Computed values

With r²SCAN+rVV10, we obtain for the etch step (*O)3Si(OH) + HCOOH(g) → (*O)2Si(OCHO)(OH) + *OH (HCOOH breaking the Si-O back bond) on OH-terminated SiO$_{2}$(101) (α-cristobalite, single silanols, 4.9 OH nm⁻²) (A$_{cell}$ = 1.63 nm²) (remark: this method missed its lab check on barriers) an activation barrier (from the adsorbed state) of 1.61 eV, a transition-state energy (relative to the separated reactants) of 0.76 eV, a reverse barrier of 0.17 eV and an overall barrier (largest rise from any state to a later one) of 1.61 eV.

Calculations on the reaction H2S(g) → SH* + H* (dissociative adsorption) at the two atoms of one dimer (bare Si and bare Si) on Si(001)-(2×1):Cl surface, apart from the reacting sites (in-plane supercell area 2.36 nm²) with RPBE//r²SCAN+rVV10 (remark: r2SCAN+rVV10 missed its lab check on barriers) yield an activation barrier (from the adsorbed state) of 0.21 eV, a transition-state energy (relative to the separated reactants) of -0.40 eV and a reverse barrier of 1.68 eV.